Calculated properties

Nb2O3F3 (R-3m) | r²SCAN | mean Bader charge (Nb): 2.80 e | mean Bader charge (O): -1.11 e | mean Bader charge (F): -0.76 e
SrPdCu2Ga4 (R-3m) | r²SCAN | mean Bader charge (Sr): 1.36 e | mean Bader charge (Pd): -0.64 e | mean Bader charge (Cu): -0.27 e | mean Bader charge (Ga): -0.05 e
6H hexagonal perovskite RbMgCl3 | r2SCAN+rVV10 | mean Bader charge (Rb): 0.88 e | mean Bader charge (Mg): 1.74 e | mean Bader charge (Cl): -0.88 e
C3H5F5N2O2V2 (P21) | r2SCAN+rVV10 | mean Bader charge (V): 2.21 e | mean Bader charge (C): 0.65 e | mean Bader charge (O): -0.83 e | mean Bader charge (N): -1.35 e | mean Bader charge (H): 0.33 e | mean Bader charge (F): -0.74 e
Ba3Fe(BO3)3 (R-3) | r2SCAN+U | mean Bader charge (Ba): 1.62 e | mean Bader charge (Fe): 1.99 e | mean Bader charge (B): 2.39 e | mean Bader charge (O): -1.56 e
naldrettite (Pd2Sb) | r²SCAN | mean Bader charge (Pd): -0.26 e | mean Bader charge (Sb): 0.53 e
Cs2ZnPo2 (Ibam) | r2SCAN+rVV10 | mean Bader charge (Cs): 0.74 e | mean Bader charge (Zn): 0.44 e | mean Bader charge (Po): -0.96 e
MnTeO4 (P2/c) | r2SCAN+U | mean Bader charge (Mn): 1.63 e | mean Bader charge (Te): 3.36 e | mean Bader charge (O): -1.25 e
YbCoIn5 (P4/mmm) | r²SCAN | mean Bader charge (Yb): 1.25 e | mean Bader charge (Co): -0.44 e | mean Bader charge (In): -0.16 e
SrRu2Al10 (Cmcm) | r²SCAN | mean Bader charge (Sr): 1.23 e | mean Bader charge (Ru): -4.80 e | mean Bader charge (Al): 0.84 e
Sc3Zr3MnAs2 (P-62m) | r²SCAN | mean Bader charge (Sc): 1.26 e | mean Bader charge (Zr): 0.79 e | mean Bader charge (Mn): -2.15 e | mean Bader charge (As): -2.01 e
Ag2HfF8 (P-3m1) | r²SCAN | mean Bader charge (Ag): 1.32 e | mean Bader charge (Hf): 2.92 e | mean Bader charge (F): -0.69 e
Ca2PdPtGe4 (Amm2) | r²SCAN | mean Bader charge (Ca): 1.39 e | mean Bader charge (Pd): -0.80 e | mean Bader charge (Pt): -1.21 e | mean Bader charge (Ge): -0.19 e
La3Ni4Ga4 (I-43m) | r²SCAN | mean Bader charge (La): 1.31 e | mean Bader charge (Ni): -0.54 e | mean Bader charge (Ga): -0.44 e
Cs2Co3S4 (Ibam) | r²SCAN | mean Bader charge (Cs): 0.81 e | mean Bader charge (Co): 0.86 e | mean Bader charge (S): -1.05 e
C8H16N4O2 (P21/c) | r2SCAN+rVV10 | mean Bader charge (C): 0.50 e | mean Bader charge (H): 0.08 e | mean Bader charge (O): -1.12 e | mean Bader charge (N): -0.74 e
BaCo(AsO4)2 (R-3) | r2SCAN+U | mean Bader charge (Ba): 1.71 e | mean Bader charge (Co): 1.78 e | mean Bader charge (As): 2.79 e | mean Bader charge (O): -1.13 e
Sr6Pd3Pt (P21/m) | r²SCAN | mean Bader charge (Sr): 1.18 e | mean Bader charge (Pd): -1.73 e | mean Bader charge (Pt): -1.88 e
Bi2Te2S (R3m) | r2SCAN+rVV10 | mean Bader charge (Bi): 0.95 e | mean Bader charge (Te): -0.52 e | mean Bader charge (S): -0.86 e
Pt12Ga3Si (P4/mmm) | r²SCAN | mean Bader charge (Pt): -0.33 e | mean Bader charge (Ga): 0.98 e | mean Bader charge (Si): 1.03 e
Rb2CeSnS4 (P2/m) | r2SCAN+rVV10 | mean Bader charge (Rb): 0.80 e | mean Bader charge (Ce): 1.95 e | mean Bader charge (Sn): 1.13 e | mean Bader charge (S): -1.17 e
Mg2Ni3As (P63/mmc) | r²SCAN | mean Bader charge (Mg): 1.60 e | mean Bader charge (Ni): -0.78 e | mean Bader charge (As): -0.87 e
LaHBrF (R-3m) | r2SCAN+rVV10 | mean Bader charge (La): 2.09 e | mean Bader charge (H): -0.61 e | mean Bader charge (Br): -0.66 e | mean Bader charge (F): -0.82 e
CoRh2Se4 (C2/m) | r²SCAN | mean Bader charge (Co): 0.80 e | mean Bader charge (Rh): 0.30 e | mean Bader charge (Se): -0.35 e
YBiTe (I4/mmm) | r2SCAN+rVV10 | mean Bader charge (Y): 1.78 e | mean Bader charge (Bi): -0.52 e | mean Bader charge (Te): -1.26 e
Mg3In3Ga2 (C2/m) | r²SCAN | mean Bader charge (Mg): 1.43 e | mean Bader charge (In): -0.99 e | mean Bader charge (Ga): -0.66 e
Fe3Pd13 (Amm2) | r²SCAN | mean Bader charge (Fe): 0.84 e | mean Bader charge (Pd): -0.19 e
BaYAgS3 (P21/m) | r2SCAN+rVV10 | mean Bader charge (Ag): 0.24 e | mean Bader charge (Ba): 1.49 e | mean Bader charge (Y): 2.02 e | mean Bader charge (S): -1.25 e
Sc2MgRh4Ga (R-3m) | r²SCAN | mean Bader charge (Sc): 1.58 e | mean Bader charge (Mg): 1.57 e | mean Bader charge (Rh): -1.27 e | mean Bader charge (Ga): 0.34 e
La6ZnSb15 (Imm2) | r2SCAN+rVV10 | mean Bader charge (La): 1.53 e | mean Bader charge (Zn): 0.15 e | mean Bader charge (Sb): -0.62 e
MnNi2Ge3 (Cmmm) | r²SCAN | mean Bader charge (Mn): 0.54 e | mean Bader charge (Ni): -0.19 e | mean Bader charge (Ge): -0.05 e
PdCu6 (R-3m) | r²SCAN | mean Bader charge (Pd): -0.40 e | mean Bader charge (Cu): 0.07 e